When tetragonal FeO (ferrous oxide) (P4₂/mmc) is calculated with DFT (r2SCAN) (remark: not the ground state), the net magnetic moment is 1.95 μB per atom.

When tetragonal Mn-Fe-Pd-Ni compound MnFePdNi₅ (P4/mmm) is calculated with DFT (PBEsol), the net magnetic moment is 1.20 μB per atom.

We ran DFT (PBE) on monoclinic osmium iron nickel boride (OsFe₂NiB₄) (Pm) and found that its net magnetic moment is 0.29 μB per atom.

When L11 NiCu is calculated with optB86b-vdW (remark: doubtful), the net magnetic moment is 0.06 μB per atom.

When tetragonal Ce₂O₂Te (cerium oxytelluride) (I4/mmm) is calculated with HSEsol, the net magnetic moment is 0.40 μB per atom.

When the (11-20) surface of hexagonal Rh-Co compound RhCo (P-6m2) (3.9 Å film) is calculated with DFT (PBEsol), the net magnetic moment is 1.37 μB per atom.

We ran DFT-LDA on tetragonal Co-Ni-Fe compound CoNi₂Fe (P4/mmm) and found that its net magnetic moment is 1.38 μB per atom.

When the (100) surface of FeCl2 (P42/mnm) (14.8 Å film) is calculated with DFT (PBE) (remark: not the ground state), the net magnetic moment is 1.33 μB per atom.

We ran WC on the (110) surface of CoFe (Cmme) (9.1 Å film) and found that its net magnetic moment is 2.16 μB per atom.

When cubic cobalt zinc oxide (Co₅ZnO₈) (F-43m) is calculated with DFT (PBEsol), the net magnetic moment is 0.21 μB per atom.

When the (100) surface of orthorhombic Co-Ni-Cu compound CoNiCu (Imm2) (4.9 Å film) is calculated with optB88-vdW, the net magnetic moment is 0.78 μB per atom.

We ran DFT (PBEsol) on an isolated sheet of monoclinic vanadium tin selenide (VSnSe₄) (C2/m) (2 layers) and found that its net magnetic moment is 0.11 μB per atom.

When orthorhombic lutetium chromite is calculated with DFT (PBEsol) (remark: not the ground state), the net magnetic moment is 0.60 μB per atom.

We ran DFT (PBE) on the (110) surface of FeNi2 (I4/mmm) (3.6 Å film) and found that its net magnetic moment is 1.46 μB per atom.

We ran DFT (PBE) on rhombohedral CrPI (R3m) and found that its net magnetic moment is 0.67 μB per atom.

When tetragonal potassium magnesium nickel fluoride (K₂MgNiF₆) (P4/mmm) is calculated with r²SCAN0, the net magnetic moment is 0.20 μB per atom.

When orthorhombic tantalum titanium niobium oxide (TaTiNb₂O₈) (Pmmm) is calculated with DFT (PBEsol), the net magnetic moment is 0.01 μB per atom.

When the (010) surface of WVO4 (Cmmm) (13.7 Å film) is calculated with DFT (PBE), the net magnetic moment is 0.36 μB per atom.

We ran DFT (PBE) on a (10-10) surface slab of manganese zinc telluride (MnZnTe₂) (about 11 Å thick, with S for the outermost Te) and found that its net magnetic moment is 1.08 μB per atom.

We ran DFT (PBEsol) on a (001) surface slab of Fe-Co compound FeCo₂ (about 8 Å thick ({0001} on the underlying hexagonal axes), with Mn for the outermost Fe) and found that its net magnetic moment is 2.04 μB per atom.

We ran WC on the (110) surface of tetragonal Co-Ni-Al compound CoNiAl₂ (P4/mmm) (8.2 Å film) and found that its net magnetic moment is 0.00 μB per atom.

We ran optB86b-vdW on a (110) surface slab of Ni-Fe compound NiFe (about 9 Å thick ({100} on the underlying cubic axes), with Ru for the outermost Fe) and found that its net magnetic moment is 1.43 μB per atom.

We ran DFT (r2SCAN) on the (11-20) surface of rhombohedral FeMnSSe (R3m) (5.2 Å film) and found that its net magnetic moment is 1.58 μB per atom.

When the (0001) surface of dhcp cobalt metal (P6₃/mmc) (6.0 Å film) is calculated with DFT (PBEsol), the net magnetic moment is 1.62 μB per atom.

When an isolated sheet of monoclinic titanium chromium telluride (TiCrTe₄) (C2/m) (2 layers) is calculated with rev-vdW-DF2, the net magnetic moment is 0.42 μB per atom.

When tetragonal barium strontium rhodium oxide (BaSrRhO₄) (I4mm) is calculated with DFT (PBEsol), the net magnetic moment is 0.06 μB per atom.

We ran DFT (PBEsol) on orthorhombic Co-Au-In compound CoAuIn₂ (Cmmm) (remark: doubtful) and found that its net magnetic moment is 0.19 μB per atom.

We ran DFT (r2SCAN) on a (10-10) film of TiCrSb2 (about 14 Å thick, with As for the outermost Sb) (remark: doubtful) and found that its net magnetic moment is 0.64 μB per atom.

We ran DFT (r2SCAN) on VNbO4 (Pmma) and found that its net magnetic moment is 0.33 μB per atom.

We ran HSE03 on a (110) surface slab of copper zinc oxide (CuZnO₂) (about 8 Å thick ({110} on the underlying tetragonal axes), with Pb for the outermost Cu) and found that its net magnetic moment is 0.12 μB per atom.

We ran DFT (PBEsol) on the (110) surface of orthorhombic cobalt nickel boride (CoNi₃B₂) (Fmm2) (5.4 Å film) and found that its net magnetic moment is 0.15 μB per atom.

When tetragonal potassium iron arsenide (KFe₂As₂) (I4/mmm) is calculated with DFT-LDA, the net magnetic moment is 0.32 μB per atom.